Within r2SCAN, Cs2KZrOCl5 (I4mm) (remark: doubtful) is found to have a directionally averaged hole effective mass (harmonic mean) of 2.067 m₀. the zirconium tungsten cobalt silicide ZrWCoSi2 (I-4m2) ((110) plane strained biaxially by -3%) was studied in PBEsol (remark: without LO-TO splitting), where its highest optical phonon frequency at Γ equals 556 cm⁻¹. intermetallic ScCuAg2 (P4mm) was studied in r2SCAN, where its in-plane ρ_0 × λ (⊥ c) equals 15.02 10⁻¹⁶ Ω m² and its ρ_0λ along c equals 8.964 10⁻¹⁶ Ω m². Within HSE06, intermetallic TiOsIrIn (F-43m) (remark: doubtful: it includes the strain energy of another functional's geometry) is found to have a formation energy per atom of -0.59 eV per atom. Within optB88-vdW, intermetallic MoIr (P4/mmm) is found to have a density of states within about 0.2 eV of the Fermi energy of 0.548 states/eV per atom and an average Fermi velocity of 7.182 10⁵ m/s. Within r²SCAN+rVV10, the hafnium chromium nitride Hf2CrN (P63/mmc) (remark: not the ground state) is found to have a density of states within about 0.2 eV of the Fermi energy of 0.568 states/eV per atom, a degree of spin polarisation around E_F of 21.66 % and a largest local magnetic moment (spin contribution) of 3.018 μB. CrSbF6 (R-3) was studied in PBEsol, where its effective mass of electrons equals 0.92 m₀. Ta4Mo (R-3m) (+2.25% uniaxial strain along [11-20]) was studied in EAM (force field), where its energy difference ΔE with respect to the unstrained lattice equals 5.930 meV atom⁻¹ and its uniaxial tensile stress (negative in compression) equals 4.881 GPa.